Simulation summary

ωB97M-V without VV10//ωB97X-D3(BJ) run on gaseous SePhCl, name: chloro(phenyl)selenium (remark: not checked against measurements) finished: mean static electronic polarisability = 16.9 Å^3
ωB97M-V without VV10//ωB97X-D3(BJ) run on gaseous La(NEtMe)2(OH), name: bis(ethylmethylamido)(hydroxo)lanthanum (remark: not checked against measurements) finished: mean static electronic polarisability = 22.1 Å^3
ωB97M-V without VV10//ωB97X-D3(BJ) run on gaseous Sc(NMe2)2(OH), name: bis(dimethylamido)(hydroxo)scandium (remark: not checked against measurements) finished: mean static electronic polarisability = 16.8 Å^3
ωB97M-V without VV10//ωB97X-D3(BJ) run on gaseous YH(NEtMe)2, name: bis(ethylmethylamido)hydridoyttrium (remark: not checked against measurements) finished: mean static electronic polarisability = 21.3 Å^3
ωB97M-V without VV10//ωB97X-D3(BJ) run on gaseous Se(NH2)(OtBu), name: amido(tert-butoxo)selenium (remark: not checked against measurements) finished: mean static electronic polarisability = 13.8 Å^3
ωB97M-V without VV10//ωB97X-D3(BJ) run on gaseous BCpMe2, name: (cyclopentadienyl)dimethylborane (remark: not checked against measurements) finished: mean static electronic polarisability = 14.3 Å^3
ωB97M-V without VV10//ωB97X-D3(BJ) run on gaseous ScCp2(SH), name: bis(cyclopentadienyl)(sulfanyl)scandium (remark: not checked against measurements) finished: mean static electronic polarisability = 23.2 Å^3
ωB97M-V without VV10//ωB97X-D3(BJ) run on gaseous Pt(CO)2(py), name: dicarbonyl(pyridine)platinum (remark: not checked against measurements) finished: mean static electronic polarisability = 20.1 Å^3
ωB97M-V without VV10//ωB97X-D3(BJ) run on gaseous As(iPr)3, name: triisopropylarsine (remark: not checked against measurements) finished: mean static electronic polarisability = 21.8 Å^3
ωB97M-V without VV10//ωB97X-D3(BJ) run on gaseous Mn(OH)(acac), name: (acetylacetonato)(hydroxo)manganese (remark: not checked against measurements) finished: mean static electronic polarisability = 15.1 Å^3